Computed values

compound & system & theory & remark & difference in gas-referenced transition-state energy between the covered and clean surfaces (covered − clean) [eV] \\
\hline
the reaction HCOOH* → HCOO* + H* on Ru(10-15) precovered with 1.8 (Cp) per nm² & 1.69 nm² cell & RPBE//rev-vdW-DF2 & the clean surface's cell may differ in width & 0.05 \\
reaction Rh(cod)(Cp)* → Rh(Cp)* + cod* on Rh(111) precovered with 5.1 H per nm² & 1.57 nm² cell, cod: 1,5-cyclooctadiene & RPBE//rev-vdW-DF2 & DFT didn't follow the whole path; the clean surface's value is doubtful & 0.02 \\
SiHCl$_{3}$(a) → SiCl$_{3}$(a) + H(a) on Si-terminated Mo$_{3}$Si(110) predosed to a coverage of 11.8 N atoms/nm² & 1.35 nm² of surface per periodic cell & RPBE//rev-vdW-DF2 & the layer has a lower arrangement that the search missed; the surface itself rearranges; counts from the reactant's rearranged layer; may include a further rebuilding of the surface; it binds differently on the clean surface; the clean surface's value is doubtful & 0.53 \\
surface reaction N$_{2}$H$_{4}$(ads) → NH$_{2}$NH(ads) + H(ads) on Cp-covered Ir(211) (1.6 Cp nm⁻²) & 1.82 nm² of surface per periodic cell & r²SCAN+rVV10//rev-vdW-DF2 & the same calculation in rev-vdW-DF2 missed its lab check on clean surfaces' barriers; the clean surface's cell may differ in width & 0.41 \\
dissociation of adsorbed Ni(CH$_{2}$CHCH$_{2}$)$_{2}$ into adsorbed Ni(CH$_{2}$CHCH$_{2}$)(CH$_{2}$CHCH) and H on Al/Ni-terminated NiAl(110) at a preadsorbed Ni coverage of 22.4 nm⁻² & 0.94 nm² of surface per periodic cell & rev-vdW-DF2 & this method missed its lab check on clean surfaces' barriers; the surface itself rearranges; it binds differently on the clean surface & -2.14 \\
the reaction MoCl5* + B* → MoCl4* + BCl* on Mo(321) precovered with 16.2 B per nm² & 1.11 nm² cell & rev-vdW-DF2 & this method missed its lab check on clean surfaces' barriers; the search may have missed a lower arrangement of the layer; the clean surface was searched harder than the layer & 2.42 \\
the reaction SiH3CH3* → SiH2CH3* + H* on Si-terminated TaSi2(10-12) precovered with 15.7 F per nm² & 1.53 nm² cell & optB88-vdW//rev-vdW-DF2 & the same calculation in rev-vdW-DF2 missed its lab check on clean surfaces' barriers; the layer has a lower arrangement that the search missed; the surface itself rearranges; counts from the reactant's rearranged layer; the search may have missed a lower arrangement of the layer; may include a further rebuilding of the surface; it binds differently on the clean surface & 0.79 \\
Co(CH$_{2}$CHCH$_{2}$)(CO)$_{3}$* + H* → Co(CO)$_{3}$* + CH$_{3}$CHCH$_{2}$* on CoSi$_{2}$(111) (Si termination, precovered with 8.1 H per nm²) & 1.49 nm² of surface per periodic cell & optB88-vdW//rev-vdW-DF2 & the same calculation in rev-vdW-DF2 missed its lab check on clean surfaces' barriers; the layer has a lower arrangement that the search missed; the barrier may be far too high, as the path may not begin at the reactant's lowest pose; the clean surface's value is doubtful; only an estimate, as no saddle converged; it binds differently on the clean surface; the clean surface's cell may differ in width & 0.11 \\